gas-phase dissociative electron attachment e⁻ + Te(iPr) → Te + iPr⁻ by PBE0-D3(BJ)//ωB97X-D3(BJ) (remark: not checked against measurements; a structure keeps a stray imaginary mode) => 0 K thermochemical limit for the reaction 2.47 eV
Sc-substituted wurtzite AlN (29.2% cation-site substitution), stress-free, single Al34Sc14N48 special quasirandom structure, collective polarization reversal through the hexagonal-BN-like intermediate by HSE06 on r2SCAN+rVV10 geometries => theoretical bandgap (at the transition state) 2.92 eV
amorphous InGaZnO4, O atom (neighbours Ga at 1.80 Å (which has 4 O), Ga at 1.98 Å (5 O), In at 2.15 Å (6 O)), defect-free, quenched sample 6, 1 eV broadening, energy scale calibrated to ZnO's measured peak by r2SCAN with half a core hole (remark: not checked against measurements; a learned potential made the glass) => oxygen K-edge photoabsorption cross section at peak 1 of 3 0.99 Mb, O K-edge XAS peak cross-section (peak 2 of 3) 0.97 Mb, O K-edge XANES peak cross-section (peak 3 of 3) 0.92 Mb
the gas-phase reaction Ge(iPr-amd)2 → Ge(iPr-amd) + iPr-amd, iPr-amd: N,N'-diisopropylacetamidinato by a collision-limit estimate on ωB97M(2)//PBE0-D3(BJ) (remark: not checked against measurements) => log10(k∞,max/s⁻¹) at 200 °C -11.0, log10(k∞,max/s⁻¹) at 300 °C -5.2, log10(k∞,max/s⁻¹) at 400 °C -1.1
isolated Pd atom on defective free-standing ML 1H-TaS2 (one V_S, upper S sublayer) by r2SCAN+rVV10 on rev-vdW-DF2 geometries (remark: this method missed its lab check; noisy, as this method makes the sheet falsely magnetic) => binding energy at the most stable site, relative to the free atom (positive = bound) 4.14 eV, energy at the top of the pass-through barrier, relative to the atom far from the sheet -1.54 eV, energy at the most stable site relative to an adatom on the pristine sheet -1.00 eV, energy of the penetration transition state referenced to the adatom on the pristine sheet 1.60 eV
the gas-phase addition OsO4 + HCHO → OsO2(HCOO)(OH) by r2SCAN-D4//ωB97X-D3(BJ) (remark: not checked against measurements) => ΔH of reaction at 298 K -99.3 kJ mol⁻¹
(10-10) slab in vacuum with 6 cation layers cleaved from bulk wurtzite AlN (space group P6_3mc), 2×1 surface unit cell, area 31 Å², HCl adsorbed on both sides, 2 on each by r2SCAN+rVV10 (remark: not checked against measurements) => average Bader charge on the cations of cation plane 1, counting inwards from the surface (mean of the two sides) 2.42 e, average Bader charge on the cations of cation plane 2, counting inwards from the surface (mean of the two sides) 2.42 e, average Bader charge on the cations of cation plane 3, counting inwards from the surface (mean of the two sides) 2.42 e
regular aluminum-oxygen bond near the interface of amorphous Al2O3 on amorphous In3GaZn2O8, 2.8 Å into the amorphous Al2O3 from interface 2, total charge 0, reaction: among the atoms of Al-O + HF, a step that breaks O-Al, Al-O, Al-O and O-H and forms Al-O, Al-O and O-H by HISS (remark: one path at one site in one model; a more direct path may be much lower; more than one step, with one saddle converged; not checked against measurements) => E_TS − E(site⁰) − E(HF, gas) 0.57 eV